With HSE06, we obtain for Be3Zn3S2Se4 [Cm] a calculated bandgap of 3.50 eV.
Calculations on ZrCo2BSi [I4mm, No. 107] with TM yield an average volume per atom of 11.6 Å³ per atom.
Calculations on NbMo2C2N [Amm2, No. 38] with HISS (remark: without LO-TO splitting) yield a maximum zone-center phonon frequency (no LO-TO splitting) of 672 cm^-1.
With r2SCAN, we obtain for RbSnAlF6 [P1, No. 1] (remark: doubtful) an E_form of -3.21 eV atom⁻¹.
With HSE06, we obtain for Co2HfSi2 [I4/mmm, No. 139] (under biaxial strain of +2% in the (110) plane) a near-Fermi-level density of states (DOS, window half-width ≈ 0.2 eV) of 0.292 states/eV per atom, an elastic strain energy of 14.25 meV per atom and a mean in-plane normal stress in the tension-positive convention of 8.580 GPa.
Calculations on ordered Cd0.75Zn0.25Te [P-43m, No. 215] with r2SCAN (remark: without LO-TO splitting) yield a maximum zone-center phonon frequency (no LO-TO splitting) of 160 cm^-1.
Calculations on BaMnGa2Ge [P4/mmm] (+1.2% biaxial strain in the (100) plane) with r2SCAN (remark: without LO-TO splitting) yield a maximum zone-center phonon frequency (no LO-TO splitting) of 312 cm^-1.
Calculations on InGaSb2 [P-4m2] (2 + 2 superlattice) with PBEsol yield an average volume per atom of 31.6 Å³ per atom.